Calculated properties

Within detailed balance with unit sticking on rev-vdW-DF2, HCN adsorbed on Al/Co-terminated CoAl(110) (remark: this method missed its lab check on binding energies) is found to have a log10 k<sub>des</sub>(200 °C) in s⁻¹ of -6.8, a log10 k<sub>des</sub>(300 °C) in s⁻¹ of -2.6 and a log10 k<sub>des</sub>(400 °C) in s⁻¹ of 0.3.

Within r²SCAN, wurtzite AlN with B on 8.33% of the cation sites, with the dopants confined to every second basal plane (stress-free, Al44B4N48 cell, single domain) (remark: not checked against measurements) is found to have a piezoelectric constant e<sub>33</sub> of 1.41 C/m², a piezoelectric constant e<sub>31</sub> of -0.52 C/m², a piezoelectric constant e<sub>15</sub> of -0.17 C/m² and an effective piezoelectric stress coefficient e<sub>31</sub>,f of a clamped film of -0.91 C/m².

the gas-phase ion-pair formation e⁻ + Ru(CO)4(PMe3) → Ru(CO)4⁻ + PMe3⁺ + e⁻ was studied in B2GP-PLYP-D3(BJ)//ωB97X-D3(BJ) (remark: not checked against measurements), where its thermodynamic threshold energy at 0 K equals 7.92 eV.

An O atom (bonded to 1 In, 1 Ga and 1 Zn; to 2 In, 1 Ga and 1 Zn without the defect; 2.61 Å from the defect) at an O vacancy (charge 0; the missing O was bonded to 1 In, 1 Ga and 1 Zn; nearest metals In at 1.6 Å, Ga at 1.6 Å, Zn at 2.7 Å, Zn at 3.1 Å and Ga at 3.4 Å) in InGaZnO<sub>4</sub> with an amorphous structure was studied in r²SCAN (remark: such values missed their lab check; a learned potential made the glass), where its ¹⁷O NMR quadrupolar coupling parameter C_Q equals 3.58 MHz and its η (EFG) equals 0.73.

the gas-phase reaction BiH2(NH2) → BiH + NH3 was studied in transition-state theory on ωB97M(2)//PBE0-D3(BJ) (remark: not checked against measurements; the products need a change of spin), where its log10 of the HPL rate constant k∞ in s⁻¹ at 200 °C equals -4.0, its log10 of the HPL rate constant k∞ in s⁻¹ at 300 °C equals -1.0 and its log10 of the HPL rate constant k∞ in s⁻¹ at 400 °C equals 1.2.

An O atom (bonded to 3 Hf at 1.99 to 2.23 Å; 2.2 Å from the defect's centre; 3.8 Å into the monoclinic HfO2(010) from the electrode's outer plane) at an O vacancy (1.6 Å into the monoclinic HfO2(010) from the electrode's outer plane) in a stack of monoclinic HfO<sub>2</sub>(010) sandwiched between TiN(001) electrodes with an excess of 7.5 O atoms/nm² was studied in PBEsol ΔSCF on r2SCAN geometries (remark: atoms' shifts narrowly missed their lab check; one small model of the interface; a lower structure may be missing; the shift's zero is unsure by a few tenths of an eV), where its O 1s core-level shift relative to the mean binding energy 3 to 5.5 Å from the metal in defect-free monoclinic HfO<sub>2</sub>(010) equals 0.30 eV, its O 1s ΔBE, initial-state part (ref. mean line 3–5.5 Å from the metal in defect-free m-HfO<sub>2</sub>(010)) equals 0.34 eV and its final-state contribution to the O 1s core-level shift relative to the average line 3 to 5.5 Å from the metal in defect-free monoclinic HfO<sub>2</sub>(010) equals -0.04 eV.

Substitutional Ir (Ir<sub>Ge</sub>) in germanium (net spin 0 μB at charge +1 and 1 μB at charge 0) was studied in HSE06 (remark: such values missed their lab check), where its spectral width of the emission at T = 0 K (h⁺ capture, initial q = 0) equals 0.08 eV.

Within r2SCAN-D4/SMD//B3LYP-D4, the wet-etch step in which aqueous HF<sub>2</sub>⁻ breaks the Ga-P bond of the GaP cluster model Ga(OH)<sub>2</sub>(H<sub>2</sub>O)-PH<sub>2</sub> (3 further explicit waters, etchant at 1 mol/L, a path on which the metal first binds the new group) (remark: this method missed its lab check; includes the metal's uptake of water; the metal may hold too few waters) is found to have a free energy of the pre-reaction complex with respect to the isolated reactants at 25 °C of -20.5 kJ mol⁻¹, a free energy of TS1 (Ga–F formation with H transfer) relative to the isolated reactants at 25 °C of 10.6 kJ mol⁻¹, a free energy of intermediate 1 (bond not yet cleaved, new ligand other than water bound to the metal) at 25 °C with respect to the separated reactants of -32.1 kJ mol⁻¹, a TS2 free energy referenced to the free reactants (H-transfer step, T = 25 °C) of 14.2 kJ mol⁻¹, a ΔG of the second intermediate vs. separated reactants (bond intact, new ligand other than H2O on the metal, 25 °C) of -14.9 kJ mol⁻¹ and a Gibbs free energy of the product complex relative to the separated reactants at 25 °C of -48.4 kJ mol⁻¹.

t-phase ZrO<sub>2</sub> (space group P42/nmc) with 12.5 cation% Ce (clamped to the polar phase's (001) plane at +2% biaxial strain, in its own lowest orientation, one quasi-random Zr28Ce4O64 cell) was studied in r2SCAN+rVV10 (remark: this method missed its lab check; the tetragonal cell is distorted, and is tetragonal only on average), where its mean static relative permittivity at constant strain equals 21.0, its static relative permittivity perpendicular to the film plane, strain held fixed, 4-fold axis lying in the plane equals 22.6, its minimum principal static dielectric constant (clamped, constant strain) equals 16.8, its intermediate principal static dielectric constant at constant strain equals 23.0 and its largest principal static dielectric constant at fixed strain equals 23.4.

Within transition-state theory with Eckart tunneling on PW6B95-D3(BJ)//ωB97X-D3(BJ), the gas-phase formation of SiF<sub>3</sub>CH<sub>3</sub> and Al(CH<sub>3</sub>)<sub>2</sub>F from SiF<sub>4</sub> and Al(CH<sub>3</sub>)<sub>3</sub> via ligand exchange (remark: not checked against measurements) is found to have a log10 k at 100 °C (high-pressure limit, k in cm³ molecule⁻¹ s⁻¹) of -18.1, a log10 k at 200 °C (high-pressure limit, k in cm³ molecule⁻¹ s⁻¹) of -17.3, a log10 k at 300 °C (high-pressure limit, k in cm³ molecule⁻¹ s⁻¹) of -16.7 and a log10 k at 400 °C (high-pressure limit, k in cm³ molecule⁻¹ s⁻¹) of -16.3.

Within HSE06, Li on Ga's site in wurtzite GaN in P63mc (charge 0, spin 1, about Cs symmetry, nucleus: Ga with 4 N at 1.91 to 1.96 Å, 3.84 Å from the atom with the most spin, mean of 2 alike) (remark: the isotropic part lacks core polarization) is found to have an isotropic hyperfine parameter a(⁶⁹Ga) of -5.78 MHz and a ⁶⁹Ga anisotropic hyperfine parameter b (A∥ = a + 2b) of 0.64 MHz.

Within r2SCAN+rVV10//rev-vdW-DF2, the conversion of surface-bound IrCl(CO)<sub>3</sub> and Zn(C<sub>2</sub>H<sub>5</sub>) into surface-bound Zn(C<sub>2</sub>H<sub>5</sub>)Cl and Ir(CO)<sub>3</sub> on Ir(111) (remark: the same calculation in rev-vdW-DF2 missed its lab check; no saddle, and the path may rise further) is found to have an E<sub>a</sub> along the proposed path (from separately adsorbed reactants) of 0.16 eV.

Within LAK on r2SCAN geometries, an O atom (bonded to 1 In, 1 Ga and 1 Zn at 1.80 to 2.11 Å) (the higher in coupling of 2 such) in amorphous In-Ga-Zn oxide (In:Ga:Zn = 3:2:1) (defect-free, quenched sample 2) (remark: such values missed their lab check; a learned potential made the glass) is found to have a ¹⁷O NMR quadrupolar coupling parameter C_Q of 4.27 MHz.

Within r2SCAN on HSE06 geometries, N on O's site in monoclinic ZrO2 in P21/c (charge 0, spin 1/2, on the O site with 3 Zr at a mean 2.09 Å, about C1 symmetry) (remark: this charge is never the stable one) is found to have a spin population summed over all N atoms of 0.83 electrons, a spin population summed over all O atoms of 0.18 electrons and a spin population summed over all Zr atoms of -0.01 electrons.

perovskite SrTiO3 with 1 In for Ti and 1 interstitial H in 8 formula units (lowest arrangement found, stress-free, space group P1, pseudocubic axes a ≤ b ≤ c) was studied in PBEsol (remark: not checked against measurements; the cell is polar, so this may be a frozen ferroelectric's response; omits the quantum motion that keeps real SrTiO3 non-polar; includes local shifts around the defects), where its point-charge polarization with formal ionic charges equals 16.4 μC cm⁻².

Within ωB97M-V/SMD//B3LYP-D4, the aqueous cleavage of the Si-Si bond of SiH(GeH3)2-SiH3 (a cluster model of SiGe) by F⁻ (3 further explicit waters, etchant at 1 mol/L, associative path) (remark: this method missed its lab check; no saddle was found, so a constrained structure stands in for it) is found to have an E<sub>el</sub>(TS2, Si–Si breaking) − E<sub>el</sub>(separated reactants) of 40.2 kJ mol⁻¹.